First-principles data

* B-decorated Σ5 (310)[001] symmetric tilt grain boundary in bcc Mo, interstitial occupancy, solute areal density of 1.27×10¹⁴ cm⁻²: PBEsol + Landauer transport (remark: the same calculation in r2SCAN missed its lab check on pure metals' clean boundaries) increase in resistance-area product over the clean boundary 0.038 fΩ m², RA product 0.674 fΩ m², mean electron reflection probability 46.0 %, Landauer conductance per unit area 0.6829 ×10¹⁵ S/m²
* S at the Σ11 (113)[1-10] symmetric tilt grain boundary in fcc Ir, substituting for Ir, 1.17 solute atoms per nm²: PBEsol + SOC + Landauer transport (remark: the same calculation in r2SCAN missed its lab check on pure metals' clean boundaries; may not be converged) increase in resistance-area product over the clean boundary 0.054 fΩ m², RA product 0.382 fΩ m², mean electron reflection probability 42.5 %, Landauer conductance per unit area 1.114 ×10¹⁵ S/m²